Simulation summary

AgCuO2 [#12] by PBEsol => electronic density of states near the Fermi level (within about 0.2 eV) 0.352 states/eV per atom, mean carrier speed at the Fermi energy 2.288 10⁵ m/s, orientation-averaged ρλ product 30.19 10⁻¹⁶ Ω m², energy difference ΔE with respect to the Pmmm phase 16.99 meV/atom